Calculated properties

- tetragonal In₂PAs(1 1 0) slab (P4/mmm), 5.6-Å-thick slab: DFT-HSE06 (remark: doubtful) work function 5.08 eV
- Mn₂Ga₅, (100)-oriented film, thickness ≈ 9 Å: DFT-PBEsol work function 4.23 eV